Simulation summary

Calculations on Mg3HgSe4 (R-3m, no. 166) with PBEsol+D3(BJ) yield a reciprocal of the direction-averaged inverse hole effective mass of 0.462 m_0.
With rVV10, we obtain for magnesium metagermanate (P21/m, no. 11) a reciprocal of the direction-averaged inverse hole effective mass of 3.787 m_0, a Hill-averaged shear modulus G_H of 29.31 GPa, a polycrystalline Young's modulus (Hill) of 76.12 GPa and a VRH Poisson's ratio of 0.298.
With rVV10, we obtain for Mo3Te2SSe3 (Cm, no. 8) a reciprocal of the direction-averaged inverse hole effective mass of 1.136 m_0, a Hill-averaged shear modulus G_H of 26.38 GPa, a polycrystalline Young's modulus (Hill) of 66.57 GPa, a highest zone-center phonon frequency of the computed cell of 367.2 cm-1, an E_mix (ref. MoSSe and MoTeSe, both Cm) of -1.61 meV atom⁻¹ and a VRH Poisson's ratio of 0.262.
Calculations on Pb2Sn2Te2SSe (Cm, no. 8) with EV93 (remark: doubtful) yield a reciprocal of the direction-averaged inverse hole effective mass of 0.146 m_0.
Calculations on AgGa2AsSe2 (I-4m2, no. 119) with r²SCAN yield a reciprocal of the direction-averaged inverse hole effective mass of 0.139 m_0.
Calculations on AlGaSeS (Pm, no. 6) with r²SCAN yield a reciprocal of the direction-averaged inverse hole effective mass of 0.553 m_0.
With HISS, we obtain for Ca4ZnHg3As4 (P1, no. 1) a reciprocal of the direction-averaged inverse hole effective mass of 0.409 m_0 and an E_mix (ref. CaZnAs and CaHgAs, both C2/m) of -10.08 meV atom⁻¹.
Calculations on Sc2InYN4 (R-3m, no. 166) with r²SCAN yield a reciprocal of the direction-averaged inverse hole effective mass of 0.421 m_0.